First-principles data

With r²SCAN+rVV10, we obtain for the reaction O-[C3H9Si]* + HfCp2Me2 → O-Hf(C5H5)2Me* + [C3H9Si]Me (HfCp2Me2 = bis(cyclopentadienyl)dimethylhafnium) at a full inhibitor layer of (dimethylamino)trimethylsilane (bound by SiMe3(NMe2) + H* → SiC3H9* + C2H7N; 2.8 per nm²), less one molecule per cell, on amorphous SiO2 with 4.1 OH per nm² (1.45 nm² cell) (remark: an unconfirmed saddle; one patch of a glass that a learned potential made; the slab has a lower form) a reacting Si-C distance at the transition state of 2.18 Å, a reacting Hf-O distance at the transition state of 4.74 Å, a reacting Si-O distance at the transition state of 1.90 Å and a reacting Hf-C distance at the transition state of 2.37 Å.